rutile TiO2 in P42/mnm, +4.5% shear strain between [100] and [001] by DFT-HSE06 → theoretical smallest direct gap 3.381 eV; vs lab value: unstrained TiO2 (rutile, P42/mnm): smallest direct gap = 3.2 eV